Compound  Symmetry  Theory  Remark  Result
ZnRhCuSi  F-43m, cubic  PET-MAD-S 1.6 (machine-learned potential)  doubtful: the cell is unstable against strain in DFT  elastic constant C11 135.7 GPa; elastic constant C12 170.8 GPa; elastic constant C44 55.51 GPa
WAg2Ni  P4/mmm, tetragonal  PET-OMat-S (machine-learned potential)  doubtful: the cell is unstable against strain in DFT  elastic constant C11 177.2 GPa; elastic constant C12 219.1 GPa; elastic constant C13 111.1 GPa; elastic constant C33 195.9 GPa; elastic constant C44 41.31 GPa
V4CuZn  P4/mmm  HSE  doubtful: the cell is unstable against strain in DFT  elastic constant C11 330.0 GPa; elastic constant C12 110.6 GPa; elastic constant C13 101.2 GPa; elastic constant C33 267.0 GPa; elastic constant C44 78.10 GPa
In4AlN4Sb  R3m, rhombohedral  PET-MAD-S 1.6 (machine-learned potential)  doubtful: the cell is unstable against strain in DFT  elastic constant C11 159.1 GPa; elastic constant C12 78.64 GPa; elastic constant C13 22.75 GPa; elastic constant C33 106.4 GPa; elastic constant C44 -3.63 GPa
LuSbO4  I41/a, tetragonal  GGA-PBEsol  doubtful: the cell is unstable against strain in DFT  elastic constant C11 284.9 GPa; elastic constant C12 137.9 GPa; elastic constant C13 77.17 GPa; elastic constant C33 231.5 GPa; elastic constant C44 25.90 GPa
Ba2AgCu2  R-3m, rhombohedral  GGA-PBEsol  -  elastic constant C11 50.02 GPa; elastic constant C12 34.56 GPa; elastic constant C13 1.92 GPa; elastic constant C33 27.46 GPa; elastic constant C44 -7.38 GPa; Drude plasma energy (mean over directions) 3.094 eV
YPdGa6  P4/mmm, tetragonal  SevenNet-l3i5 (machine-learned potential)  -  elastic constant C11 89.09 GPa; elastic constant C12 68.98 GPa; elastic constant C13 77.05 GPa; elastic constant C33 84.15 GPa; elastic constant C44 0.16 GPa
Ag2BiGaTe4  I-4, tetragonal  MACE-MPA-0 (machine-learned potential)  -  elastic constant C11 33.60 GPa; elastic constant C12 27.87 GPa; elastic constant C13 29.09 GPa; elastic constant C33 34.94 GPa; elastic constant C44 -2.84 GPa
Mo2CuAl  P4/mmm, tetragonal  HSE  doubtful: the cell is unstable against strain in DFT  elastic constant C11 230.9 GPa; elastic constant C12 276.5 GPa; elastic constant C13 122.8 GPa; elastic constant C33 311.6 GPa; elastic constant C44 118.5 GPa
W2CuCS2  P3m1, trigonal  GGA-PBEsol  doubtful: the cell is unstable against strain in DFT  elastic constant C11 133.2 GPa; elastic constant C12 245.7 GPa; elastic constant C13 158.1 GPa; elastic constant C33 281.3 GPa; elastic constant C44 61.10 GPa
ScZr2N3  P-3m1, trigonal  GGA-PBEsol  doubtful: two programs disagree under PBEsol  elastic constant C11 465.6 GPa
SnCSi  P3m1, trigonal  LDA  doubtful: the cell is unstable against strain in DFT  elastic constant C11 189.4 GPa; elastic constant C12 62.29 GPa; elastic constant C13 55.93 GPa; elastic constant C33 -14.05 GPa; elastic constant C44 -70.21 GPa